According to detailed balance with unit sticking on optB88-vdW//rev-vdW-DF2, Al(C2H5)2(acac) on Al-terminated NiAl(100) (acac: acetylacetonate) (remark: the same calculation in rev-vdW-DF2 missed its lab check on binding energies) has a log10 of the desorption rate constant in s⁻¹ at 200 °C of -15.2, a log10 of the desorption rate constant in s⁻¹ at 300 °C of -9.0 and a log10 of the desorption rate constant in s⁻¹ at 400 °C of -4.7. At the detailed balance with unit sticking on rev-vdW-DF2 level, AlHCl2 adsorbed on the Al/Ru-terminated RuAl(110) surface (remark: this method missed its lab check on binding energies; some starts fell apart, so it may be short-lived) shows a log10 of the desorption rate constant in s⁻¹ at 200 °C of -13.7, a log10 of the desorption rate constant in s⁻¹ at 300 °C of -8.5 and a log10 of the desorption rate constant in s⁻¹ at 400 °C of -4.8.